compound  space group  case  theory  remark  result
w-AlN  -  Zr incorporated on the Al sublattice paired with a vacancy on the Al sublattice, charge 0, spin 1, about Cs symmetry, nucleus: Al with 4 N at 1.87 to 1.89 Å, 1.87 Å from the atom with the most spin, mean of 2 alike, the lower in isotropic coupling's size of 2 such  r²SCAN on HSE06 geometries  the sign means little, as η is near 1  e²qQ/h of ²⁷Al -3.01 MHz
hydroxylated α-Al2O3(0001) slab bearing 15.3 bridging OH per square nanometer of surface  -  gain peak (mostly the O-H stretch of hydrogen-bonded OH bonded to two Al; the lower in wavenumber of 2 such) in the infrared difference spectrum (after less before, reacting groups only, field normal to the surface, 20 cm-1 line width) of the step O-H* + SiCl4 → O-SiCl3* + HCl, 1.4 nm² cell  r²SCAN+rVV10  such values missed their lab check in r2SCAN+rVV10; the product may have lower forms  band position (harmonic approximation) 3771 1/cm
clean anatase TiO2(101)  -  reaction Zr(NMe2)4 → Zr(NMe2)3* + NMe2* (dissociative adsorption), 1.16 nm² cell  r²SCAN+rVV10  not checked against measurements  initial-state adsorption energy ΔE_ads (negative if energetically favourable) -3.80 eV; product energy relative to the isolated reactants -3.08 eV; reaction energy from infinitely separated reactants to the product, best site found -3.73 eV
Ge  Fd-3m, cubic  periodically ordered alloy containing 1 Se_Ge per 16 Ge lattice sites, neutral Ge15Se cell of symmetry F-43m, in shear on (111) along [11-2], other stresses relaxed  r2SCAN  past the peak, where the crystal may have given way  volume strain ε_V under 36.8% applied shear strain -5.5 %
antipolar orthorhombic (Pbca) HfO2 with Al on 3.12% of the cation sites, Y on 3.12% of the cation sites and compensating vacancies on 1.56% of the O sites  -  stress-free, one quasi-random Hf30AlYO63 cell  HSE06 on r²SCAN+rVV10 geometries  not checked against measurements  energy relative to the polar o-phase (Pca2_1) -9.5 meV per formula unit
elementary step H2O* → OH* + H* on CH2CHCH2-covered Ir(111) with 2.9 preadsorbed CH2CHCH2 per nm²  -  1.03 nm² cell  harmonic transition-state theory on r²SCAN+rVV10//rev-vdW-DF2  the same calculation in rev-vdW-DF2 missed its lab check on clean surfaces' barriers; any barrier to entering the layer is left out  common logarithm of the reaction probability per surface collision from the gas phase at 300 °C, layer blocking not included -3.3
Si2N2O/Si(001) interface  -  Si dangling bond (backed by three Si, a centre of the Pb family) with added Cl near the interface, 0.9 Å into the Si from interface 1  HISS  one site in one model; the site was built around H, so may be tight; a lower structure may be missing; not checked against measurements  energy of passivation with Cl2 molecules as the source or sink of atoms (E_F midway between the Si VBM and CBM, negative if exothermic) -1.54 eV; defect passivation energy with HCl as the reactant and 1/2 H2 as the byproduct (Fermi energy at the center of the silicon bandgap, negative if exothermic) -0.52 eV
a-InGaZnO4 at a low density of 5.53 g/cm³  -  O atom (of a hydroxyl; neighbours Ga at 1.88 Å (which has 4 O), Zn at 2.00 Å (3 O); H at 0.983 Å; 0.98 Å from the defect) at two interstitial H from a split H2 (charge 0; as one H on metal and a hydroxyl; the metals nearest to either H are Zn at 1.7 Å, Zn at 1.7 Å, Zn at 2.3 Å, Ga at 2.4 Å and Ga at 2.6 Å)  LAK ΔSCF on r²SCAN geometries  a learned potential made the glass  O 1s XPS binding energy shift vs. the mean over O atoms in the defect-free film 1.20 eV
amorphous In-Ga-Zn-O (In:Ga:Zn = 10:1:1)  -  Ga atom (with a share of the trapped electrons; neighbours O at 1.85, 1.87 and 1.96 Å; nearest metal In at 2.70 Å; 1.87 Å from the defect) at an O vacancy holding one H (charge -1; as H on metal; the missing O was bonded to 3 In and 1 Ga; nearest metals In at 1.8 Å, Ga at 1.9 Å, In at 2.4 Å, In at 2.8 Å and In at 3.4 Å)  HSE06 ΔSCF on r²SCAN geometries  not checked against measurements; a learned potential made the glass; it may ionize in a larger cell; metals trap two of the electrons, and in HSE06 such forms are almost never as stable as charge +1; without the cell's charged background, about 0.2 eV higher per unit of positive charge  Ga 2p XPS binding energy shift vs. the mean over Ga atoms in the defect-free film -0.56 eV
β-Ga2O3(100) slab in vacuum (6 cation layers, bulk space group C2/m)  -  indexed on a 12.2 × 3.0 × 5.8 Å cell, 2×1 cell, bare, doped with 1 Sc for Ga per 35 Å² cell, dopants in the second cation layer  r²SCAN+rVV10  not checked against measurements  average effective coordination number of Sc 5.8; average bond length around scandium 2.078 Å; average Bader charge of Sc 2.12 e; mean Δ(bond vector) far from dopants 0.00 Å
rocksalt MgO  -  B incorporated on the Mg sublattice paired with Sc incorporated on the Mg sublattice, charge -1, spin 1/2, about Cs symmetry, nucleus: Sc with 6 O at 2.05 to 2.41 Å and 1 B at 2.38 Å, part of the defect, 2.38 Å from the atom with the most spin  r²SCAN on HSE06 geometries  not checked against measurements  ⁴⁵Sc quadrupolar coupling constant C_Q -15.8 MHz
adsorbed CH3O on Mo(110) with preadsorbed Cl at 5.3 atoms/nm²  -  1.12 nm² cell  rev-vdW-DF2  -  nearest-neighbour O_ads–Mo_surf distance 2.10 Å; intra-adsorbate C–H bond length 1.10 Å; intra-adsorbate C–O bond length 1.44 Å